{"formula": "reaction Pt(CH3)3(Cp)* → Pt(cyclo[CCHCHCHCH])(CH3)3* + H* on Si-terminated PtSi(011) (axes b < a < c) precovered with 17.7 Pt per nm²", "case": "surface cell area 1.58 nm²", "xc": "RPBE//rev-vdW-DF2", "remark": "an adsorbed state may be short-lived; the surface itself rearranges", "activation barrier from the adsorbed reactant [eV]": 0.96}
{"formula": "reaction Ru(tmm)(CO)3* → Ru(CO)3* + tmm* on Ru(10-15) precovered with 8.9 CO per nm²", "case": "1.69 nm² cell, tmm: trimethylenemethane", "xc": "RPBE//rev-vdW-DF2", "remark": "the saddle has no imaginary mode on a rigid slab; the clean surface's value is doubtful", "energy of the transition state less that on the clean surface, both relative to the gas [eV]": 4.07}
{"formula": "β-ZrF4(100) with one added ZrF4 unit", "case": "reaction Zr* + 4 F* + 3 SiI4(g) → ZrFI3(g) + 3 SiFI3(g) at the added Zr atom (originally bonded to 6 F), 1.54 nm² cell", "xc": "ωB97M-V//r2SCAN+rVV10", "remark": "r2SCAN+rVV10 missed its lab check on which materials etch", "overall reaction energy per atom removed [eV]": 1.38}
{"formula": "intermediate in the aqueous cleavage of the Si-O bond of SiF3-OSO2OH (a cluster model of SiO2 in sulfuric acid) by HF", "case": "3 further explicit waters, etchant at 1 mol/L, associative path; at this point: adduct", "xc": "ωB97M-V/SMD//B3LYP-D4", "Si-O Wiberg bond order (bond to the leaving group)": 0.47}
{"formula": "Si3Ti5", "sg": "P6_3/mcm", "case": "substitutional gallium impurity at the titanium site, lowest-energy inequivalent site", "xc": "r2SCAN", "magnetic moment of Ga [μB]": 0.01, "relaxation volume [Å³]": -1.2, "shortest Ga-Ti distance [Å]": 2.54, "shortest Ga-Si distance [Å]": 2.67}
{"formula": "amorphous indium gallium oxide with an atomic In:Ga ratio of 2:1", "case": "O atom (bonded to 3 In and 1 Ga; 3.30 Å from the defect) at an O vacancy holding two H (charge +2; as one H on metal and a hydroxyl; the missing O was bonded to 2 In and 2 Ga; nearest metals Ga at 1.9 Å, In at 2.2 Å, In at 2.3 Å, Ga at 3.3 Å and Ga at 3.5 Å)", "xc": "HSE06 on r2SCAN geometries", "remark": "such values missed their lab check; a learned potential made the glass", "quadrupole coupling C_Q of ¹⁷O [MHz]": 2.86}
{"formula": "CW", "sg": "P-6m2", "case": "WC-type phase, stretched in the [2-1-13] direction under uniaxial stress conditions", "xc": "r2SCAN", "remark": "past the first instability in r2SCAN", "strain energy (at 15% tensile strain) [meV/atom]": 359.1, "strain energy (at 17.5% tensile strain) [meV/atom]": 451.2, "strain energy (at 20% tensile strain) [meV/atom]": 541.7}
{"formula": "Mo2C", "sg": "Pbcn", "case": "ζ-Fe2N-type structure, axes a < c < b, in tension along [100], other stresses relaxed", "xc": "r2SCAN", "transverse strain (along [010], at 1% tensile strain) [%]": -0.3, "transverse strain (along [010], at 2.5% tensile strain) [%]": -0.8, "transverse strain (along [010], at 5% tensile strain) [%]": -1.5, "transverse strain (along [010], at 7.5% tensile strain) [%]": -2.3, "transverse strain (along [010], at 10% tensile strain) [%]": -3.0, "transverse strain (along [010], at 12.5% tensile strain) [%]": -3.7}
{"formula": "reaction Ni(CH3N(CH3)CH2CHN(CH3)CH3)* → Ni* + CH3N(CH3)CH2CHN(CH3)CH3* on Ni/Si-terminated NiSi(010) (axes b < a < c)", "xc": "RPBE//rev-vdW-DF2", "remark": "this method puts whole depositions too far uphill", "reaction energy (each species adsorbed separately) [eV]": 0.18}
{"formula": "zircon (O4SiZr)", "case": "nitrogen interstitial", "xc": "G0W0@r2SCAN + r2SCAN relaxation energies", "remark": "a lower state may be missing; the host's gap may be too narrow; not converged with the cell's size; not checked against measurements", "transition level above valence band (0/-1) [eV]": 3.21}
{"formula": "CH2CCHCCH/Ir(100) adsorption system", "xc": "rev-vdW-DF2", "shortest bond from adsorbate C to surface Ir [Å]": 2.01, "longest C-H bond length within the adsorbate [Å]": 1.10, "longest C-C bond length within the adsorbate [Å]": 1.50}
{"formula": "NH3-aided aqueous reaction of water with the SiGe model cluster GeH(SiH3)(OH)-SiH3 that breaks the Ge–Si bond", "case": "1 M etchant, 3 more waters treated explicitly, associative channel", "xc": "LC-ωPBE-D3(BJ)/SMD//B3LYP-D4", "remark": "this method missed its lab check", "Gibbs energy of the reactant complex relative to the separated reactants (25 °C) [kJ/mol]": 17.5, "Gibbs energy of the first intermediate relative to the separated reactants (adduct, 25 °C) [kJ/mol]": 53.6, "Gibbs energy of the second transition state relative to the separated reactants (Ge-Si breaks, 25 °C) [kJ/mol]": 132.1, "Gibbs energy of the second intermediate relative to the separated reactants (with the bond broken and a new group on the center, 25 °C) [kJ/mol]": 122.2, "Gibbs energy of the third transition state relative to the separated reactants (H transfer, 25 °C) [kJ/mol]": 128.1, "Gibbs energy of the product complex relative to the separated reactants (25 °C) [kJ/mol]": 6.6}
{"formula": "AsGa", "sg": "F-43m", "case": "ordered alloy with Si on 1 of 8 Ga sites, Ga7SiAs8 (F-43m), uncharged cell, pure shear stress on (111) along [11-2], other stresses zero", "xc": "r2SCAN", "strain normal to the plane (at 1.4% shear strain) [%]": 0.1, "strain normal to the plane (at 3.5% shear strain) [%]": 0.4, "strain normal to the plane (at 7% shear strain) [%]": 0.7, "strain normal to the plane (at 10.5% shear strain) [%]": 0.8, "strain normal to the plane (at 14% shear strain) [%]": 0.9, "strain normal to the plane (at 17.5% shear strain) [%]": 0.8}
{"formula": "C", "sg": "Fd-3m", "case": "B on C's site next to O on C's site, in its lowest form at each charge", "xc": "HSE06", "transition level above the valence band top at a hydrostatic volume change of -1.5% (+1/0) [eV]": 1.362, "transition level above the valence band top at a hydrostatic volume change of +1.5% (+1/0) [eV]": 1.272, "transition level above the valence band top at -2% biaxial strain in the (001) plane in the most favourable orientation (+1/0) [eV]": 1.208, "transition level above the valence band top at +2% biaxial strain in the (001) plane in the most favourable orientation (+1/0) [eV]": 0.921, "transition level above the valence band top at -1% strain under uniaxial stress along [110] in the most favourable orientation (+1/0) [eV]": 1.222, "transition level above the valence band top at +1% strain under uniaxial stress along [110] in the most favourable orientation (+1/0) [eV]": 1.142}
{"formula": "Σ9 (221)[1-10] symmetric tilt grain boundary in face-centred cubic Ag with Ga replacing Ag at the boundary", "case": "1 Ga/(0.51 nm² GB), tension ⊥ GB, T = 0 K, fixed lateral cell, 80-site bicrystal, min. width 5.8 Å, GB–GB distance 14 Å, ε vs. clean bicrystal length, tension > 0", "xc": "PBEsol", "normal stress (at 0% strain) [GPa]": 1.1, "normal stress (at 3% strain) [GPa]": 4.6, "normal stress (at 6% strain) [GPa]": 7.0, "normal stress (at 9% strain) [GPa]": 8.8}
{"formula": "gas-phase oxidative-addition pathway from Mo(C6H6)(CO)2 + CH4 to MoH(C6H6)(CH3)(CO)2", "xc": "r2SCAN-D4//ωB97X-D3(BJ)", "remark": "the same calculation in ωB97M-V missed its lab check on activation energies; part of the path wasn't followed, so the barrier may be higher", "activation enthalpy at 298 K (from separated reactants, singlet path) [kJ/mol]": 22.5}